Calculated properties

Q: What does GGA-PBEsol give for B1 Ga1 P2 [No. 156] ((0001) in-plane biaxial strain of -3%) (remark: without LO-TO splitting)?
A: The ω_max(Γ) is 728 1/cm.

Task: estimate the HSE12s result for Ge1 Rh2 Zn1 [No. 123] (remark: without LO-TO splitting).
Answer: ω_max(Γ) 241 1/cm